Computed values

* Sr3NiRu2O9 (P-3m1): DFT-HSE06 calculated band gap 2.49 eV